Computed values

- ordered ScSe0.5S0.5 (space group R-3m), spin-orbit: if heavy: phonons alone in r2SCAN, at 300 K phonon contribution to the electrical resistivity at room temperature 46.47 uOhm cm, electronic mean free path ℓ at room temperature from r²SCAN, with any spin–orbit coupling correction included 3.9 nm
- VMnFe5Co intermetallic (space group C2/m): phonons alone in PBEsol, with the spins held in order, at 300 K phonon contribution to the electrical resistivity at room temperature 18.40 uOhm cm, electron mean free path due to electron-phonon scattering at room temperature 5.6 nm
- yttrium nickel aluminum silicide YNiAl4Si2 (space group R-3m), spin-orbit: if heavy: phonons alone in r2SCAN, at 300 K phonon contribution to the electrical resistivity at room temperature 16.57 uOhm cm, electronic mean free path ℓ at room temperature from r²SCAN, with any spin–orbit coupling correction included 19.2 nm
- vanadium chromium cobalt boride V3CrCoB4 (space group Cm), spin-orbit: if heavy: phonons alone in r2SCAN, at 300 K phonon contribution to the electrical resistivity at room temperature 29.23 uOhm cm, electronic mean free path ℓ at room temperature from r²SCAN, with any spin–orbit coupling correction included 5.6 nm
- NaCl-type chromium monotelluride: phonons alone in PBEsol, with the spins held in order, at 300 K phonon contribution to the electrical resistivity at room temperature 18.08 uOhm cm, electron mean free path due to electron-phonon scattering at room temperature 12.1 nm; vs measured: CrTe (B8_1 (NiAs type), P63/mmc): resistivity = 500 μΩ cm (298 K)
- scandium magnesium boride Sc3MgB8 (space group P6/mmm), spin-orbit: if heavy: phonons alone in r2SCAN, at 300 K phonon contribution to the electrical resistivity at room temperature 16.21 uOhm cm, electronic mean free path ℓ at room temperature from r²SCAN, with any spin–orbit coupling correction included 8.8 nm
- vanadium molybdenum carbide V4MoC4 (space group I4/m), spin-orbit: if heavy: phonons alone in r2SCAN, at 300 K phonon contribution to the electrical resistivity at room temperature 41.20 uOhm cm, electronic mean free path ℓ at room temperature from r²SCAN, with any spin–orbit coupling correction included 3.7 nm
- scandium titanium beryllium germanide ScTiBe2Ge2 (space group P-3m1), spin-orbit: if heavy: phonons alone in r2SCAN, at 300 K phonon contribution to the electrical resistivity at room temperature 19.16 uOhm cm, electronic mean free path ℓ at room temperature from r²SCAN, with any spin–orbit coupling correction included 8.2 nm
- CaCu2Ga (space group P63/mmc), spin-orbit: if heavy: phonons alone in r2SCAN, at 300 K phonon contribution to the electrical resistivity at room temperature 9.06 uOhm cm, electronic mean free path ℓ at room temperature from r²SCAN, with any spin–orbit coupling correction included 12.4 nm
- MnFe3Ni4 intermetallic (space group I4/mmm): phonons alone in PBEsol, with the spins held in order, at 300 K phonon contribution to the electrical resistivity at room temperature 12.30 uOhm cm, electron mean free path due to electron-phonon scattering at room temperature 8.6 nm
- ScMnPd2 intermetallic (space group P4/mmm): phonons alone in PBEsol, with the spins held in order, at 300 K phonon contribution to the electrical resistivity at room temperature 14.03 uOhm cm, electron mean free path due to electron-phonon scattering at room temperature 12.3 nm
- scandium mercury oxide Sc3HgO (space group Pm-3m), spin-orbit: if heavy: the Boltzmann equation for a metal (on r2SCAN's electron-phonon coupling, with PBEsol's spin-orbit correction) phonon contribution to the electrical resistivity at room temperature 25.69 uOhm cm, lowest principal value of ρ_e-ph at room temperature from r2SCAN with any correction for spin-orbit interaction 25.69 uOhm cm, r2SCAN electrical resistivity anisotropy ratio (max/min, including any SOC correction) 1.00, electronic mean free path ℓ at room temperature from r²SCAN, with any spin–orbit coupling correction included 8.5 nm, τ_Drude (300 K, r2SCAN, SOC-corrected where applicable) 22.0 fs, r2SCAN resistivity of a square wire of width 8 nm at room temperature, including any spin-orbit correction 41.5 uOhm cm
- ScZrTiB6 (space group P6mm), spin-orbit: if heavy: phonons alone in r2SCAN, at 300 K phonon contribution to the electrical resistivity at room temperature 8.94 uOhm cm, electronic mean free path ℓ at room temperature from r²SCAN, with any spin–orbit coupling correction included 22.3 nm
- L21 SnNi2Mg, spin-orbit: if heavy: the Boltzmann equation for a metal (on r2SCAN's electron-phonon coupling, with PBEsol's spin-orbit correction) phonon contribution to the electrical resistivity at room temperature 8.72 uOhm cm, lowest principal value of ρ_e-ph at room temperature from r2SCAN with any correction for spin-orbit interaction 8.72 uOhm cm, r2SCAN electrical resistivity anisotropy ratio (max/min, including any SOC correction) 1.00, electronic mean free path ℓ at room temperature from r²SCAN, with any spin–orbit coupling correction included 12.9 nm, τ_Drude (300 K, r2SCAN, SOC-corrected where applicable) 13.3 fs, r2SCAN resistivity of a square wire of width 8 nm at room temperature, including any spin-orbit correction 21.5 uOhm cm
- titanium rhenium silicide Ti2ReSi6 (space group C222), spin-orbit: if heavy: the Boltzmann equation for a metal (on r2SCAN's electron-phonon coupling, with PBEsol's spin-orbit correction) phonon contribution to the electrical resistivity at room temperature 32.77 uOhm cm, lowest principal value of ρ_e-ph at room temperature from r2SCAN with any correction for spin-orbit interaction 24.32 uOhm cm, r2SCAN electrical resistivity anisotropy ratio (max/min, including any SOC correction) 1.93, electronic mean free path ℓ at room temperature from r²SCAN, with any spin–orbit coupling correction included 7.7 nm, τ_Drude (300 K, r2SCAN, SOC-corrected where applicable) 14.9 fs, r2SCAN resistivity of a square wire of width 8 nm at room temperature, including any spin-orbit correction 38.2 uOhm cm
- Fe8Co7Pd intermetallic (space group Pm-3m): phonons alone in PBEsol, with the spins held in order, at 300 K phonon contribution to the electrical resistivity at room temperature 3.00 uOhm cm, electron mean free path due to electron-phonon scattering at room temperature 48.0 nm
- titanium manganese cobalt germanide TiMnCo4Ge2 (space group I41/amd): phonons alone in PBEsol, with the spins held in order, at 300 K phonon contribution to the electrical resistivity at room temperature 47.92 uOhm cm, electron mean free path due to electron-phonon scattering at room temperature 8.2 nm
- platinum zinc silicide Pt4ZnSi3 (space group Pm), spin-orbit: if heavy: the Boltzmann equation for a metal (on r2SCAN's electron-phonon coupling, with PBEsol's spin-orbit correction) phonon contribution to the electrical resistivity at room temperature 28.48 uOhm cm, lowest principal value of ρ_e-ph at room temperature from r2SCAN with any correction for spin-orbit interaction 14.74 uOhm cm, r2SCAN electrical resistivity anisotropy ratio (max/min, including any SOC correction) 3.87, electron λ_mfp(300 K) 8.3 nm, τ_Drude (300 K, r2SCAN, SOC-corrected where applicable) 10.4 fs, r2SCAN resistivity of a square wire of width 8 nm at room temperature, including any spin-orbit correction 24.2 uOhm cm
- scandium zirconium nitride ScZrN2 (space group I41/amd), spin-orbit: if heavy: phonons alone in r2SCAN, at 300 K phonon contribution to the electrical resistivity at room temperature 13.02 uOhm cm, electronic mean free path ℓ at room temperature from r²SCAN, with any spin–orbit coupling correction included 9.2 nm
- tantalum vanadium boride TaV3B6 (space group Amm2), spin-orbit: if heavy: the Boltzmann equation for a metal (on r2SCAN's electron-phonon coupling, with PBEsol's spin-orbit correction) phonon contribution to the electrical resistivity at room temperature 16.77 uOhm cm, lowest principal value of ρ_e-ph at room temperature from r2SCAN with any correction for spin-orbit interaction 13.61 uOhm cm, r2SCAN electrical resistivity anisotropy ratio (max/min, including any SOC correction) 1.72, electronic mean free path ℓ at room temperature from r²SCAN, with any spin–orbit coupling correction included 7.2 nm, τ_Drude (300 K, r2SCAN, SOC-corrected where applicable) 15.1 fs, r2SCAN resistivity of a square wire of width 8 nm at room temperature, including any spin-orbit correction 23.9 uOhm cm
- Ti6LiC5O2 (space group R-3m), spin-orbit: if heavy: phonons alone in r2SCAN, at 300 K phonon contribution to the electrical resistivity at room temperature 32.48 uOhm cm, electronic mean free path ℓ at room temperature from r²SCAN, with any spin–orbit coupling correction included 10.0 nm
- ordered Hf0.75Zr0.25C (space group Pm-3m), spin-orbit: if heavy: the Boltzmann equation for a metal (on r2SCAN's electron-phonon coupling, with PBEsol's spin-orbit correction) phonon contribution to the electrical resistivity at room temperature 16.91 uOhm cm, lowest principal value of ρ_e-ph at room temperature from r2SCAN with any correction for spin-orbit interaction 16.91 uOhm cm, r2SCAN electrical resistivity anisotropy ratio (max/min, including any SOC correction) 1.00, electronic mean free path ℓ at room temperature from r²SCAN, with any spin–orbit coupling correction included 23.5 nm, τ_Drude (300 K, r2SCAN, SOC-corrected where applicable) 28.7 fs, r2SCAN resistivity of a square wire of width 8 nm at room temperature, including any spin-orbit correction 47.0 uOhm cm
- Co3Pt intermetallic (space group Pmmn): phonons alone in PBEsol, with the spins held in order, at 300 K phonon contribution to the electrical resistivity at room temperature 3.92 uOhm cm, electron mean free path due to electron-phonon scattering at room temperature 42.6 nm
- CrSi2-type niobium digermanide, spin-orbit: if heavy: phonons alone in r2SCAN, at 300 K phonon contribution to the electrical resistivity at room temperature 57.15 uOhm cm, electron λ_mfp(300 K) 4.0 nm; vs measured: resistivity = 118 μΩ cm (298 K)